[r2SCAN] LaYPtCu in Amm2, #38: g(E_F) = 0.75 per eV per atom
[r2SCAN] Nb3CP in Cmcm, #63: g(E_F) = 0.54 per eV per atom
[r2SCAN] SrScAu2 in P4/mmm, #123: g(E_F) = 0.80 per eV per atom
[r2SCAN] Ca2Rh2Sn in Immm: g(E_F) = 0.64 per eV per atom
[r2SCAN] Ti2NbPd in P4/mmm, #123: g(E_F) = 0.97 per eV per atom
[r2SCAN] CaLa7Sc8O24 in Pm, #6: g(E_F) = 0.44 per eV per atom
[r2SCAN] KIr2As2 in I4/mmm, #139: g(E_F) = 0.25 per eV per atom
[r2SCAN] La2CuGe3 in Pmm2, #25: g(E_F) = 0.46 per eV per atom
[r2SCAN] Yb2MnH6 in Fm-3m, #225: g(E_F) = 1.04 per eV per atom
[r2SCAN] ordered SrIn2.5Ga1.5 in P-4m2, #115: g(E_F) = 0.21 per eV per atom
[r2SCAN] RhPd12Pt3 in P4/mmm, #123: g(E_F) = 1.40 per eV per atom
[r2SCAN] rutile PbO2: g(E_F) = 0.043 per eV per atom
[r2SCAN] Nb6RhGa in Pm-3, #200: g(E_F) = 1.08 per eV per atom
[r2SCAN] Ti7Zn in I4/mmm: g(E_F) = 1.12 per eV per atom
[r2SCAN+rVV10] Ti3TaS8 in R-3m, #166: g(E_F) = 0.37 per eV per atom
[r2SCAN] LaYNiCu in F-43m, #216: g(E_F) = 0.77 per eV per atom